r2SCAN+rVV10 with HSE06 band edges run on clausthalite (lead monoselenide), Si-on-Pb substitution (Si(Pb)) (remark: spin-orbit coupling matters here, and is left out; this method missed its lab check) finished: E(2+/0) - E_VBM = 0.43 eV, E_CBM - E(2+/0) = 0.29 eV
r2SCAN meta-GGA run on α-aluminium oxide, oxygen divacancy (V(O)–V(O)), net spin moment: 1 μB for charge +1, 0 μB for charge 0 (remark: this method missed its lab check) finished: E(+/0) - E_VBM = 3.57 eV, E_CBM - E(+/0) = 3.58 eV